Computed values

Formula & Space group & System & Method & Remark & Result \\
\hline
In4Al3P6As & Cm, monoclinic & on the lattice of In4Al3P6Sb & DFT-r2SCAN & without LO-TO splitting & highest-frequency Γ mode without LO–TO splitting 419 cm-1 \\
RbK2InCl4 & P2/m & - & mBJ & doubtful & hole conductivity effective mass (directional harmonic mean) 4.591 m0 \\